First-principles data

| compound | case | functional | remark | Co impurity moment [μ_B] |
|---|---|---|---|---|
| Co impurity at the hcp Ru (11-24)[1-100] symmetric tilt GB | substituted for Ru, areal solute concentration 1.55 atoms/nm² | DFT-LDA | the functionals differ on the solute's moment | 0.00 |
| cobalt on the Ni sublattice at the Σ3 (112)[1-10] symmetric tilt grain boundary in NiAl with the CsCl structure | solute concentration per unit boundary area: 1.24 nm⁻² | r2SCAN meta-GGA | the solute's site lies off the boundary plane; the functionals differ on the solute's moment | 1.11 |
| Co-containing symmetric tilt CSL boundary Σ13 (320)[001] in fcc-Cu | substituted for Cu, areal solute concentration 4.34 atoms/nm² | DFT-LDA | the solute's site lies off the boundary plane | 1.45 |